Calculated properties

At the r²SCAN level, the (010) surface of Y2Au5F21 (P2/c) (ending in 2 F over 2 F, Au, 2 F, Au2F4 and 2 F, from the bulk band edges) shows an IP of 10.41 eV.
At the r²SCAN level, CaSc2S4 (001) (Pnma, orthorhombic) (top layer S, then CaS, from the bulk band edges) shows an IP of 5.95 eV.
According to HSE06, the (001) surface of ZnAl2Se2S2 (C2) (ending in half a plane of AlSe2 over ZnAlS2, from the bulk band edges) has an IP of 7.31 eV.
According to r²SCAN, GaMo4Te4Se4 (100) (F-43m, cubic) (top layer Te2Se2, then 2 Mo, from the bulk band edges) has an IP of 5.19 eV.
According to HSE06, Al5C3N (0001) (P63/mmc, hexagonal) (top layer AlN, then Al, from the bulk band edges) has an IP of 5.16 eV.
At the r2SCAN+rVV10 level, MgMnGa4Se8 (102) (P-4, tetragonal) (top layer Se, then MgGa2Se3, from the bulk band edges) shows an IP of 6.28 eV.
According to r²SCAN, the (112) surface of MgCdS2 (P-4m2) (ending in MgCdS2 over MgCdS2, from the bulk band edges) has an IP of 6.54 eV.
According to r²SCAN, BaTi2O5 (100) (Pnma, orthorhombic) (top layer Ba, then O and O, from the bulk band edges) has an IP of 4.95 eV.
In experiments on InAs (F-43m), the ionisation energy is 5.42 eV. At the HSE06 level, the (10-10) surface of wurtzite InAs (P63mc) (ending in InAs over InAs, from the bulk band edges) shows an IP of 5.19 eV.
At the r²SCAN level, the (111) surface of Ba2RuH6 (Fm-3m) (ending in Ba over 3 H, from the bulk band edges) shows an IP of 2.90 eV.
At the HSE06 level, MgTa2N4 (130) (Cmcm, orthorhombic) (top layer N, then Mg, from the bulk band edges) shows an IP of 5.25 eV.
At the HSE06 level, LiMg2RuH7 (0001) (P63/mmc, hexagonal) (top layer LiH, then 3 H, from the bulk band edges) shows an IP of 5.53 eV.